Simulation summary

## Rb₂HfCl₄Br₂ in I4/m, No. 87
DFT-r2SCAN results
calculated smallest direct gap: 4.161 eV

## Sn₂GeSi₂ in R3̄m, No. 166
DFT-PBEsol results
elastic Debye temperature: 284.6 K

## CdAsS₂Br in C2/m, No. 12
PET-OMat-S+D3(BJ) (machine-learned potential) results
energy of formation: -0.6 eV per atom

## Pd2Ni in I4/mmm, +3% uniaxial strain along [001], other dimensions held
DFT-PBEsol results
net moment: 0.5 μB per atom

## K₄SiGeSb₄ in I222, No. 23
MS2 results
calculated band gap: 0.7 eV

## Ba2GaSi5In2 in Amm2
DFT-HSE06 results
remark: doubtful: it includes the strain energy of another functional's geometry
energy of formation: -0.1 eV per atom

## SrAs2Sc2O7 in R32
DFT-r2SCAN results
energy of formation: -2.6 eV per atom

## Hf₃ZrS₅Te₃ in P3m1, No. 156
r2SCAN+D3(BJ) results
lattice constant a: 3.750 Å
lattice constant c: 25.05 Å
density: 6.366 g/cm³
mean distance to the nearest neighbour: 2.631 Å

## Cs₂Na₂Mg₄Sb₃As in I4mm, No. 107
PET-MAD-S 1.6 (machine-learned potential) results
energy of mixing from CsNaMg2Sb2 and CsNaMg2As2 in the P4mm structure: 14.07 meV/atom

## Hf4RhAg in P4/mmm
DFT-r2SCAN results
lattice constant a: 3.234 Å
lattice constant c: 11.24 Å
density: 13.07 g/cm³
mean distance to the nearest neighbour: 2.910 Å
mean distance from Ag to its 12 nearest neighbours: 3.079 Å

## CaSnSi₂O₇ in C2, No. 5
DFT-HSE06 results
calculated band gap: 5.5 eV

## In₄N₂PSb in P3m1, No. 156, at the lattice parameters of In₄N₂PAs
DFT-PBEsol results
remark: without LO-TO splitting
top optical phonon: 504 cm⁻¹